At the r²SCAN level, CrU₂N₂ (I4/mmm) shows a net moment of 0.30 μB/atom.
According to r2SCAN+rVV10, Ac3BiSe3 (C2) has a net moment of 0.00 μB/atom.